First-principles data

| crystal | system | functional | remark | mean reaction energy per molecule [eV] | reaction energy of putting back the most weakly held molecule [eV] |
|---|---|---|---|---|---|
| a-SiO₂ (4.1 OH/nm²) | full inhibitor layer of (dimethylamino)dimethyl(3,3,3-trifluoropropyl)silane (bound by SiMe2(C2H4CF3)(NMe2) + H* → SiC5H10F3* + C2H7N), 1.45 nm² slab cell, inhibitor loading 2.1 molecules/nm² | r²SCAN+rVV10 | this method missed its lab check on layers' densities and losses; one patch of a glass that a learned potential made; the slab has a lower form | -1.15 | -1.19 |
| bare tungsten(110) | full inhibitor layer of FC6H4NH2 (bound by FC6H4NH2 → C6H5NF* + ½ H2), 1.48 nm² slab cell, inhibitor loading 2.7 molecules/nm² | optB88-vdW//r²SCAN+rVV10 | r2SCAN+rVV10 missed its lab check on layers' densities and losses | -2.16 | -1.94 |